LDA predicts that Pb4Sn3Se7 in R3m has an energy relative to the R-3m ordering with 43% unlike pairs of -0.582 meV/atom.
SCAN gives Mg4Zn3O7 in R3m (remark: doubtful: it includes the strain energy of another functional's geometry) an energy relative to the R-3m ordering with 43% unlike pairs of 0.957 meV/atom.